Q: What does LDA give for Ba4BiAs3O10 (P1) (remark: doubtful: it includes the strain energy of another functional's geometry)?
A: The E_form is -2.31 eV atom⁻¹.